a mean-field microkinetic model on optB88-vdW//rev-vdW-DF2 (worse than guessing on published processes) run on thermal ALD of Ru on Ru(0001) from RuO4, then CH3CH(CH3)OH, doses: 10 Pa for 2 s then 100 Pa for 10 s, with 5 s purges (remark: this model missed its lab check; no growth of Ru, with solid RuO2 favoured; that may be false, as this functional puts deposition too far uphill) finished: net Ru growth per cycle at 200 °C = 0.00 atoms/nm², net Ru growth per cycle at 300 °C = 0.00 atoms/nm², net Ru growth per cycle at 400 °C = 0.00 atoms/nm²